Simulation summary

PET-MAD-S 1.6 (machine-learned potential) predicts that BCd2ClN2 in C2/c, no. 15 has a G_VRH of 16.95 GPa, an aggregate Young's modulus Y (VRH) of 46.66 GPa, a Hill-averaged Poisson ratio of 0.376, a speed of sound (longitudinal, polycrystalline) of 4.256 km/s, a transverse wave speed c_T in a polycrystalline solid of 1.897 km/s and a Θ_D (elastic) of 245.1 K.